{"formula": "amorphous InGaZnO4", "case": "In atom (bonded to 6 O at 2.06 to 2.36 Å), defect-free, quenched sample 8", "xc": "r²SCAN", "remark": "such values missed their lab check, which had only other elements; a learned potential made the glass", "nuclear quadrupole interaction constant C_Q(¹¹⁵In) [MHz]": -294, "EFG asymmetry parameter η": 0.17}